Relaxed structures from a DFT study of a regular Si-N bond near the interface of nitrided SiO2 on Si(001)

They can include metastable forms and reference structures, such as a clean host or a free molecule. Learned potentials proposed many of the starting structures, and made any amorphous part.

A reaction's end (ClH6N9O79Si169), relaxed in r2SCAN:
264
Lattice="12.1738 0 0 0 12.1738 0 0.1774 0.0424 29.7856" pbc="T T T"
O 0.74 5.782 0.149
O 4.827 9.842 0.179
O 7.199 2.572 0.308
Si 1.573 0.288 0.385
Si 10.667 11.717 0.352
Si 8.746 3.039 0.539
Si 4.031 5.384 0.562
Si 10.76 7.869 0.577
Si 6.33 10.352 0.614
Si 5.767 1.901 0.681
O 1.283 3.423 0.665
Si 8.48 6.989 0.704
Si 3.388 9.263 0.744
Si 0.066 6.348 1.573
Si 9.781 1.264 1.737
Si 1.402 2.212 1.76
Si 10.94 9.863 1.799
Si 4.852 3.662 1.908
Si 8.608 4.96 1.867
Si 3.756 7.284 1.895
Si 7.34 8.633 1.89
Si 6.097 0.026 2.01
Si 2.401 10.936 1.975
Si 11.635 1.841 3.105
Si 10.553 5.435 3.084
Si 1.836 6.754 3.135
Si 8.023 0.616 3.217
Si 6.742 4.323 3.191
Si 5.562 7.917 3.247
Si 9.162 9.275 3.231
Si 3.078 2.968 3.257
Si 0.584 10.296 3.25
Si 4.232 11.639 3.302
Si 9.861 7.326 4.437
Si 0.038 0.026 4.53
Si 7.384 2.478 4.53
Si 11.058 3.651 4.521
Si 2.434 4.883 4.49
Si 6.16 6.105 4.597
Si 1.259 8.509 4.592
Si 4.906 9.763 4.569
Si 8.589 11.025 4.649
Si 3.708 1.248 4.692
Si 5.584 1.869 5.946
Si 9.215 3.082 5.886
Si 0.667 4.278 5.912
Si 4.282 5.496 5.875
Si 8.039 6.725 5.862
Si 11.607 7.918 5.914
Si 3.098 9.139 5.928
Si 6.736 10.389 5.933
Si 1.844 0.623 5.953
Si 10.435 11.614 5.957
Si 7.394 8.542 7.242
Si 6.163 0.036 7.302
Si 9.818 1.273 7.282
Si 1.272 2.473 7.291
Si 4.936 3.704 7.268
Si 8.621 4.915 7.254
Si 0.061 6.106 7.272
Si 3.713 7.31 7.273
Si 11.036 9.756 7.279
Si 2.493 10.964 7.286
Si 8.005 0.642 8.639
Si 3.113 3.086 8.63
Si 6.777 4.326 8.611
Si 10.427 5.521 8.641
Si 1.889 6.716 8.638
Si 5.565 7.927 8.607
Si 9.2 9.156 8.625
Si 0.687 10.346 8.649
Si 4.328 11.591 8.635
Si 11.63 1.875 8.655
Si 0.081 0.02 9.973
Si 3.718 1.255 9.967
Si 7.401 2.493 9.959
Si 11.051 3.718 10.002
Si 2.531 4.914 10.012
Si 6.19 6.14 10.005
Si 9.812 7.344 10.007
Si 1.287 8.525 10.021
Si 4.947 9.75 9.98
Si 8.603 10.975 9.986
Si 1.902 0.641 11.33
Si 5.563 1.867 11.279
Si 9.219 3.127 11.333
Si 6.78 10.348 11.341
Si 10.441 11.573 11.328
Si 0.706 4.307 11.369
Si 4.366 5.555 11.371
Si 8.009 6.731 11.395
Si 11.624 7.949 11.386
Si 3.122 9.146 11.36
Si 6.136 0.031 12.618
Si 9.861 1.273 12.6
Si 5.023 3.694 12.649
Si 1.334 2.466 12.699
Si 12.242 6.12 12.736
Si 2.48 10.984 12.69
Si 8.621 4.908 12.773
Si 3.767 7.376 12.78
Si 7.409 8.554 12.763
Si 11.03 9.785 12.756
Si 8.002 0.685 13.859
Si 11.658 1.835 14.015
Si 3.224 3.085 13.981
Si 4.323 11.571 13.998
Si 6.787 4.253 14.112
Si 1.881 6.771 14.074
Si 9.229 9.173 14.15
Si 0.673 10.428 14.117
Si 10.464 5.468 14.154
Si 5.615 7.966 14.175
Si 3.814 1.249 15.322
Si 2.531 4.883 15.305
Si 8.597 11.155 15.301
Si 7.435 2.374 15.382
Si 12.222 0.084 15.499
Si 11.033 3.573 15.469
Si 6.166 6.035 15.5
Si 9.906 7.312 15.504
Si 1.341 8.625 15.468
Si 5.052 9.893 15.495
Si 5.784 1.256 16.614
Si 0.882 3.877 16.62
Si 10.155 0.073 16.689
Si 1.92 0.96 16.655
Si 9.374 2.442 16.724
Si 4.128 5.843 16.722
Si 7.966 6.891 16.733
Si 6.689 11.199 16.671
Si 11.619 8.314 16.819
Si 3.298 8.966 16.761
H 11.021 9.676 16.781
O 3.729 7.402 17.021
O 7.299 8.413 17.01
O 1.442 2.44 17.199
O 2.42 0.053 17.924
O 0.641 4.856 17.889
H 5.566 1.807 17.976
O 9.021 3.143 18.217
O 3.976 5.118 18.18
N 7.273 10.725 18.306
N 10.009 11.478 18.271
N 3.115 9.606 18.378
Si 7.081 9.033 18.509
O 0.464 10.669 18.482
Si 2.064 10.912 18.795
Si 8.13 6.488 19.048
O 5.581 8.802 18.987
Si 8.474 11.642 19.086
Si 11.941 8.057 19.187
O 8.016 1.019 19.279
Si 11.234 10.817 19.289
O 6.667 5.854 19.406
O 8.069 8.115 19.435
Si 0.53 5.133 19.466
Si 8.261 2.595 19.562
O 11.831 6.5 19.581
Si 4.099 8.755 19.586
Si 3.623 5.58 19.705
O 6.81 3.281 19.831
O 3.908 7.16 19.896
O 2.057 5.2 20.047
N 9.319 5.794 20.046
N 10.984 9.219 20.055
O 11.66 4.1 20.166
Cl 1.493 8.258 20.31
O 2.12 11.231 20.373
Si 6.29 4.689 20.469
O 11.272 11.9 20.517
O 4.672 4.737 20.639
O 8.759 11.101 20.592
H 9.494 6.547 20.719
Si 10.174 4.491 20.769
N 9.254 3.014 20.92
O 4.056 9.625 20.971
Si 10 11.654 21.506
Si 2.952 10.632 21.623
O 7.127 4.963 21.839
Si 10.752 9.035 21.787
O 9.453 8.147 22.178
O 10.464 5.118 22.261
O 3.514 11.97 22.324
O 9.549 0.707 22.361
Si 9.183 2.256 22.472
O 10.458 10.472 22.47
O 12.006 8.485 22.656
O 2.121 9.813 22.74
O 5.826 0.453 23.22
O 7.747 2.247 23.242
Si 6.983 5.629 23.306
O 10.354 2.841 23.415
O 7.417 7.19 23.411
O 5.396 5.556 23.5
Si 4.268 0.318 23.63
O 0.41 4.301 23.617
Si 10.975 4.322 23.573
Si 0.958 9.148 23.626
Si 8.735 8.11 23.66
O 2.873 5.199 24.021
Si 6.933 1.176 24.153
O 3.833 1.787 24.202
O 8.408 9.585 24.292
O 7.792 4.782 24.434
H 9.628 7.425 24.588
O 1.491 7.947 24.575
O 0.382 10.281 24.61
Si 1.544 4.597 24.717
Si 4.336 5.42 24.674
O 7.873 12.184 24.697
O 4.023 11.4 24.8
O 10.363 4.931 24.936
O 10.272 11.399 25.113
Si 8.725 10.918 25.187
O 6.122 1.891 25.397
Si 4.581 2.455 25.507
O 4.654 4.076 25.527
O 1.851 3.281 25.592
Si 8.915 4.598 25.598
O 4.459 6.775 25.551
O 1.036 5.656 25.8
Si 11.657 10.912 25.778
Si 0.909 7.236 25.912
O 5.287 9.389 25.898
O 11.512 7.496 26.149
O 8.944 3.102 26.229
Si 4.283 10.644 26.186
Si 5.223 7.864 26.482
O 0.334 12.073 26.509
O 8.371 10.664 26.744
O 8.632 5.621 26.795
O 6.718 7.388 26.784
O 2.918 9.99 26.781
N 3.716 2.046 26.953
O 11.268 9.887 26.963
Si 2.241 2.937 27.123
O 1.696 7.722 27.226
O 9.226 8.148 27.201
Si 10.817 8.386 27.299
O 4.808 11.737 27.279
Si 8.127 6.994 27.45
O 10.747 1.481 27.464
Si 9.329 2.237 27.558
H 7.219 1.27 27.69
Si 12.196 0.855 27.781
N 8.187 0.998 27.822
O 1.092 2.047 27.789
O 4.28 7.957 27.802
Si 2.83 8.702 27.77
Si 4.167 0.835 28.08
O 2.304 4.268 28.067
Si 8.413 11.507 28.127
O 9.481 3.292 28.8
O 11.336 8.019 28.773
O 9.824 11.319 28.926
O 2.9 0.395 28.986
O 5.307 1.462 29.039
O 7.939 6.781 29.028
O 7.253 10.827 29.025
H 5.112 5.626 29.184
O 2.509 9.126 29.283
N 12.345 0.11 29.36
Si 2.082 4.714 29.627

A reaction's end (ClH6N9O79Si169), relaxed in HSE06:
264
Lattice="12.1738 0 0 0 12.1738 0 0.1774 0.0424 29.7856" pbc="T T T"
O 0.741 5.755 0.16
O 4.868 9.84 0.194
O 7.207 2.574 0.341
Si 1.608 0.276 0.398
Si 10.68 11.718 0.364
Si 8.749 3.045 0.583
Si 4.028 5.377 0.587
Si 10.762 7.869 0.634
Si 6.361 10.366 0.633
Si 5.775 1.896 0.69
O 1.283 3.41 0.693
Si 3.417 9.278 0.733
Si 8.494 6.977 0.763
Si 0.071 6.328 1.583
Si 9.785 1.258 1.757
Si 1.411 2.195 1.777
Si 10.931 9.87 1.83
Si 4.854 3.652 1.921
Si 8.607 4.951 1.92
Si 3.749 7.29 1.891
Si 7.345 8.636 1.912
Si 6.098 0.028 2.033
Si 2.414 10.924 1.989
Si 11.64 1.833 3.119
Si 10.561 5.43 3.107
Si 1.836 6.752 3.139
Si 8.024 0.612 3.235
Si 6.731 4.314 3.218
Si 3.081 2.96 3.27
Si 5.553 7.915 3.251
Si 9.157 9.276 3.258
Si 0.587 10.293 3.26
Si 4.233 11.635 3.319
Si 9.854 7.32 4.449
Si 0.033 0.018 4.54
Si 7.377 2.469 4.547
Si 11.059 3.642 4.534
Si 2.43 4.879 4.492
Si 6.143 6.103 4.607
Si 1.247 8.5 4.596
Si 4.896 9.754 4.577
Si 3.701 1.24 4.705
Si 8.576 11.021 4.669
Si 9.207 3.078 5.893
Si 0.664 4.275 5.917
Si 4.267 5.487 5.884
Si 8.024 6.718 5.866
Si 11.597 7.913 5.921
Si 3.084 9.13 5.929
Si 6.72 10.377 5.942
Si 1.834 0.617 5.958
Si 5.574 1.857 5.957
Si 10.428 11.608 5.963
Si 7.374 8.53 7.247
Si 6.142 0.02 7.306
Si 9.807 1.267 7.281
Si 1.264 2.467 7.291
Si 4.916 3.691 7.274
Si 8.601 4.908 7.258
Si 0.047 6.099 7.274
Si 3.69 7.3 7.274
Si 11.02 9.749 7.282
Si 2.473 10.954 7.283
Si 7.987 0.631 8.626
Si 11.62 1.869 8.646
Si 3.095 3.071 8.64
Si 6.752 4.317 8.612
Si 10.408 5.515 8.636
Si 1.87 6.707 8.641
Si 5.538 7.916 8.606
Si 9.181 9.149 8.622
Si 0.67 10.335 8.647
Si 4.301 11.58 8.631
Si 7.37 2.472 9.944
Si 3.689 1.232 9.974
Si 11.035 3.706 9.986
Si 2.508 4.904 10.013
Si 6.151 6.127 10.005
Si 9.789 7.337 10
Si 1.263 8.515 10.02
Si 4.905 9.738 9.97
Si 8.58 10.971 9.975
Si 0.064 12.185 9.961
Si 1.875 0.604 11.338
Si 5.535 1.858 11.275
Si 9.197 3.1 11.293
Si 6.736 10.357 11.304
Si 10.425 11.566 11.306
Si 0.682 4.292 11.361
Si 4.329 5.549 11.385
Si 7.974 6.728 11.372
Si 11.6 7.935 11.38
Si 3.089 9.131 11.369
Si 6.09 0.018 12.61
Si 9.839 1.26 12.577
Si 4.994 3.682 12.649
Si 1.316 2.444 12.678
Si 8.595 4.88 12.709
Si 12.215 6.103 12.728
Si 7.35 8.569 12.707
Si 11.003 9.781 12.732
Si 2.43 10.944 12.721
Si 3.714 7.367 12.801
Si 7.971 0.672 13.821
Si 11.647 1.809 13.985
Si 3.192 3.059 13.976
Si 4.277 11.566 14.006
Si 6.787 4.254 14.07
Si 10.412 5.434 14.095
Si 1.824 6.747 14.11
Si 5.58 8.001 14.15
Si 9.165 9.19 14.066
Si 0.618 10.359 14.16
Si 3.764 1.237 15.341
Si 7.422 2.369 15.329
Si 2.521 4.848 15.311
Si 8.549 11.144 15.266
Si 11.037 3.559 15.417
Si 6.191 6.071 15.422
Si 9.784 7.306 15.356
Si 12.195 0.06 15.481
Si 4.975 9.894 15.514
Si 1.18 8.533 15.567
Si 5.764 1.287 16.577
Si 9.382 2.414 16.636
Si 0.862 3.866 16.627
Si 4.199 5.833 16.617
Si 6.641 11.237 16.642
Si 1.867 0.932 16.69
Si 7.924 6.989 16.706
Si 10.135 12.186 16.657
Si 3.198 8.901 16.758
O 3.724 7.364 16.934
Si 11.37 8.114 16.854
H 10.794 9.488 16.883
O 7.216 8.489 17.002
O 1.385 2.418 17.219
H 5.591 1.838 17.946
O 0.615 4.892 17.862
O 2.324 12.165 17.954
O 9.068 3.226 18.071
O 4.333 5.136 18.086
N 9.996 11.371 18.217
N 7.227 10.834 18.294
N 3.025 9.51 18.398
O 0.429 10.473 18.374
Si 7.061 9.138 18.496
Si 1.97 10.816 18.782
Si 8.427 6.71 19.003
Si 8.501 11.698 19.049
O 5.598 8.85 19.068
O 8.225 1.123 19.249
Si 11.196 7.493 19.209
Si 11.213 10.591 19.196
Si 0.837 5.234 19.423
O 8.16 8.308 19.373
Si 8.415 2.723 19.469
Si 3.852 5.568 19.576
O 7.172 5.876 19.559
O 0.445 6.803 19.617
Si 4.079 8.76 19.564
N 9.967 6.23 19.657
O 3.789 7.176 19.71
O 6.938 3.313 19.831
O 2.369 4.955 19.832
N 10.973 9.032 20.049
O 11.91 4.371 20.242
O 1.996 11.086 20.372
O 11.35 11.708 20.383
Si 6.549 4.739 20.508
O 4.946 4.914 20.58
O 8.765 11.177 20.564
Si 10.399 4.818 20.676
N 9.405 3.331 20.775
O 3.959 9.565 20.973
Si 10.08 11.697 21.39
Si 2.889 10.599 21.626
Si 10.698 9.042 21.784
O 7.286 4.97 21.934
O 9.825 0.927 22.04
Cl 2.499 6.977 22.031
O 10.544 5.338 22.226
O 9.392 8.209 22.238
Si 9.306 2.42 22.286
O 3.512 11.941 22.278
O 10.433 10.525 22.412
O 11.977 8.527 22.635
O 2.063 9.868 22.792
O 7.854 2.234 23.029
O 5.842 0.529 23.066
O 10.376 3.015 23.323
H 2.209 6.903 23.273
Si 7.024 5.623 23.386
Si 11.002 4.482 23.527
O 5.434 5.472 23.525
O 7.409 7.191 23.526
Si 4.315 0.309 23.555
Si 0.889 9.181 23.637
O 0.433 4.402 23.66
Si 8.713 8.151 23.717
Si 6.991 1.221 23.975
O 3.852 1.745 24.192
O 2.909 5.14 24.168
O 8.37 9.622 24.336
O 7.907 0.046 24.543
O 7.801 4.769 24.524
H 9.636 7.503 24.642
O 1.375 7.97 24.621
O 0.325 10.309 24.622
Si 4.401 5.365 24.73
O 4.186 11.375 24.732
Si 1.539 4.592 24.81
O 10.37 5.04 24.9
O 10.249 11.443 25.133
O 6.192 1.913 25.247
Si 8.699 10.979 25.172
Si 4.639 2.408 25.477
O 1.809 3.253 25.648
O 4.711 4.025 25.575
Si 8.977 4.645 25.634
O 4.537 6.74 25.563
Si 11.62 10.935 25.799
O 1.055 5.677 25.879
O 5.341 9.359 25.902
Si 0.855 7.25 25.984
Si 4.354 10.635 26.142
O 9.066 3.16 26.271
O 11.463 7.461 26.253
Si 5.251 7.847 26.505
O 0.31 12.072 26.541
O 2.968 9.998 26.707
O 8.315 10.778 26.728
O 8.704 5.669 26.829
N 3.767 2.005 26.932
O 6.722 7.362 26.873
O 11.234 9.89 26.96
Si 2.293 2.896 27.148
O 1.669 7.799 27.248
O 9.19 8.204 27.292
O 4.841 11.72 27.259
Si 10.784 8.411 27.363
O 10.81 1.544 27.539
Si 8.143 7 27.517
Si 9.392 2.293 27.608
H 7.275 1.359 27.735
Si 2.847 8.752 27.744
Si 12.228 0.85 27.825
N 8.235 1.067 27.85
O 1.177 1.987 27.836
O 4.264 7.955 27.784
Si 4.204 0.805 28.08
O 2.353 4.219 28.103
Si 8.428 11.568 28.139
O 11.319 8.077 28.833
O 9.503 3.336 28.86
O 9.849 11.356 28.914
O 2.951 0.369 29.01
O 5.337 1.447 29.039
O 7.969 6.743 29.086
O 7.294 10.882 29.063
H 5.101 5.62 29.205
O 2.558 9.21 29.25
N 0.198 0.094 29.391
Si 2.089 4.689 29.651

A reaction's end (ClH6N9O79Si169), relaxed in HSE06:
264
Lattice="12.1738 0 0 0 12.1738 0 0.1774 0.0424 29.7856" pbc="T T T"
O 0.732 5.765 0.178
O 4.844 9.83 0.2
O 7.201 2.569 0.34
Si 1.575 0.294 0.395
Si 10.673 11.727 0.361
Si 8.746 3.039 0.561
Si 4.021 5.377 0.59
Si 10.76 7.872 0.602
Si 6.342 10.351 0.631
Si 5.767 1.901 0.697
O 1.282 3.412 0.691
Si 8.49 6.982 0.729
Si 3.401 9.26 0.751
Si 0.062 6.345 1.593
Si 9.783 1.264 1.755
Si 1.401 2.204 1.784
Si 10.939 9.871 1.812
Si 4.853 3.658 1.928
Si 8.61 4.956 1.891
Si 3.753 7.283 1.912
Si 7.343 8.629 1.904
Si 6.096 0.024 2.024
Si 2.404 10.932 1.977
Si 11.635 1.839 3.124
Si 10.554 5.435 3.101
Si 8.023 0.613 3.23
Si 6.742 4.321 3.208
Si 1.834 6.755 3.15
Si 9.163 9.276 3.242
Si 3.08 2.964 3.274
Si 5.563 7.914 3.259
Si 0.588 10.295 3.257
Si 4.229 11.637 3.311
Si 9.862 7.327 4.445
Si 0.04 0.022 4.54
Si 7.386 2.475 4.54
Si 11.061 3.65 4.534
Si 2.436 4.882 4.5
Si 6.161 6.105 4.609
Si 1.258 8.51 4.602
Si 4.906 9.762 4.576
Si 3.708 1.243 4.705
Si 8.589 11.024 4.66
Si 9.216 3.08 5.894
Si 0.67 4.277 5.921
Si 4.282 5.494 5.883
Si 8.041 6.724 5.868
Si 11.607 7.918 5.921
Si 3.099 9.137 5.934
Si 6.735 10.387 5.939
Si 1.844 0.619 5.962
Si 5.586 1.865 5.954
Si 10.437 11.61 5.964
Si 7.394 8.54 7.244
Si 6.165 0.034 7.307
Si 9.821 1.271 7.285
Si 1.274 2.47 7.296
Si 4.937 3.702 7.272
Si 8.622 4.914 7.257
Si 0.063 6.105 7.276
Si 3.713 7.308 7.277
Si 11.037 9.754 7.285
Si 2.495 10.961 7.29
Si 8.007 0.64 8.64
Si 3.115 3.084 8.632
Si 6.778 4.324 8.611
Si 10.429 5.519 8.642
Si 1.89 6.713 8.639
Si 5.566 7.924 8.608
Si 9.2 9.153 8.626
Si 4.33 11.588 8.636
Si 11.632 1.873 8.657
Si 0.689 10.342 8.651
Si 0.084 0.017 9.97
Si 3.721 1.253 9.965
Si 7.404 2.491 9.957
Si 11.053 3.716 10
Si 2.532 4.912 10.011
Si 6.191 6.136 10.004
Si 9.813 7.341 10.005
Si 1.289 8.521 10.02
Si 4.949 9.746 9.978
Si 8.605 10.972 9.983
Si 1.905 0.639 11.325
Si 5.567 1.864 11.275
Si 9.222 3.126 11.328
Si 6.782 10.345 11.334
Si 10.444 11.568 11.32
Si 0.707 4.305 11.367
Si 4.368 5.551 11.368
Si 8.01 6.728 11.391
Si 11.625 7.945 11.38
Si 3.125 9.141 11.356
Si 6.138 0.026 12.609
Si 9.864 1.268 12.587
Si 5.027 3.69 12.643
Si 1.337 2.463 12.692
Si 12.24 6.117 12.732
Si 11.033 9.78 12.745
Si 2.483 10.98 12.68
Si 8.624 4.906 12.769
Si 3.77 7.372 12.773
Si 7.411 8.552 12.754
Si 8.007 0.68 13.844
Si 11.658 1.83 13.999
Si 3.229 3.078 13.972
Si 4.328 11.564 13.985
Si 6.792 4.249 14.104
Si 1.883 6.766 14.063
Si 9.233 9.169 14.136
Si 0.676 10.424 14.103
Si 10.464 5.469 14.152
Si 5.619 7.962 14.165
Si 3.818 1.238 15.309
Si 2.534 4.878 15.292
Si 8.604 11.151 15.283
Si 7.44 2.365 15.364
Si 12.224 0.08 15.48
Si 11.034 3.564 15.452
Si 6.174 6.036 15.488
Si 9.906 7.319 15.499
Si 1.347 8.623 15.452
Si 5.057 9.888 15.483
Si 1.923 0.947 16.639
Si 5.792 1.243 16.59
Si 0.885 3.861 16.599
Si 6.699 11.189 16.649
Si 10.158 0.07 16.669
Si 9.376 2.431 16.707
Si 4.133 5.845 16.702
Si 7.965 6.897 16.732
Si 3.3 8.965 16.749
H 11.03 9.705 16.74
Si 11.62 8.339 16.798
O 3.734 7.404 16.993
O 7.279 8.406 17.011
O 1.446 2.426 17.172
O 2.413 0.041 17.909
O 0.64 4.829 17.87
H 5.578 1.795 17.951
O 9.022 3.132 18.197
O 3.985 5.126 18.16
N 7.279 10.725 18.284
N 10.013 11.48 18.25
N 3.11 9.6 18.367
Si 7.072 9.037 18.504
O 0.464 10.658 18.478
Si 2.062 10.906 18.789
Si 8.133 6.495 19.047
O 5.576 8.826 18.997
Si 8.478 11.645 19.063
Si 11.944 8.073 19.164
O 8.023 1.02 19.266
Si 11.229 10.816 19.274
Si 0.533 5.137 19.437
O 6.68 5.846 19.4
O 8.057 8.118 19.428
Si 8.265 2.595 19.547
O 11.842 6.508 19.519
Si 4.089 8.756 19.581
Si 3.626 5.582 19.683
O 6.816 3.279 19.823
O 3.901 7.162 19.876
O 2.059 5.206 20.016
N 9.325 5.808 20.049
N 10.98 9.222 20.041
O 11.663 4.119 20.153
Cl 1.485 8.264 20.296
O 2.127 11.233 20.364
Si 6.293 4.686 20.46
O 11.273 11.902 20.494
O 4.674 4.739 20.615
O 8.766 11.103 20.567
H 9.481 6.551 20.735
Si 10.18 4.5 20.761
N 9.257 3.023 20.905
O 4.039 9.615 20.971
Si 10.002 11.66 21.48
Si 2.942 10.626 21.621
O 7.116 4.962 21.837
Si 10.745 9.046 21.773
O 9.448 8.162 22.174
O 9.55 0.714 22.328
O 10.479 5.111 22.254
O 3.508 11.956 22.333
O 10.452 10.483 22.449
Si 9.188 2.259 22.455
O 11.997 8.502 22.643
O 2.107 9.813 22.737
O 5.818 0.473 23.196
O 7.76 2.241 23.235
Si 6.981 5.631 23.302
O 10.363 2.836 23.396
O 7.426 7.187 23.403
O 5.395 5.569 23.497
Si 4.271 0.309 23.63
O 0.41 4.301 23.637
Si 10.977 4.315 23.569
Si 0.937 9.162 23.623
Si 8.735 8.118 23.655
O 2.873 5.213 24.029
Si 6.929 1.176 24.136
O 3.821 1.765 24.215
O 8.398 9.584 24.3
O 7.784 4.785 24.434
H 9.636 7.438 24.579
O 1.449 7.964 24.583
O 0.363 10.303 24.598
Si 1.549 4.609 24.728
Si 4.341 5.422 24.673
O 7.851 12.173 24.684
O 4.067 11.384 24.799
O 10.349 4.921 24.924
O 10.252 11.398 25.116
Si 8.708 10.92 25.192
O 6.118 1.89 25.378
Si 4.578 2.45 25.503
O 4.656 4.069 25.506
O 1.868 3.301 25.606
Si 8.907 4.602 25.597
O 4.481 6.768 25.557
O 1.046 5.67 25.807
Si 11.638 10.913 25.776
Si 0.891 7.245 25.924
O 5.296 9.383 25.928
O 11.495 7.471 26.184
Si 4.297 10.644 26.197
O 8.941 3.117 26.25
Si 5.223 7.856 26.502
O 0.304 12.067 26.522
O 8.628 5.632 26.785
O 6.708 7.382 26.835
O 2.931 9.994 26.785
O 8.36 10.684 26.752
O 11.256 9.872 26.946
N 3.728 2.058 26.962
Si 2.249 2.941 27.134
O 1.679 7.751 27.227
O 9.215 8.149 27.223
Si 10.806 8.383 27.317
O 4.798 11.747 27.288
O 10.754 1.51 27.482
Si 8.127 6.988 27.472
Si 9.332 2.253 27.576
H 7.23 1.283 27.701
Si 12.193 0.861 27.789
N 8.195 1.011 27.836
O 1.102 2.036 27.774
O 4.262 7.941 27.804
Si 2.829 8.71 27.773
Si 4.169 0.847 28.091
O 2.3 4.256 28.097
Si 8.42 11.52 28.139
O 9.477 3.298 28.825
O 11.318 8.041 28.797
O 9.833 11.338 28.931
O 2.905 0.42 29.005
O 7.968 6.757 29.049
O 5.307 1.469 29.053
O 7.274 10.838 29.052
H 5.097 5.624 29.211
O 2.526 9.133 29.287
N 12.347 0.124 29.371
Si 2.074 4.701 29.654
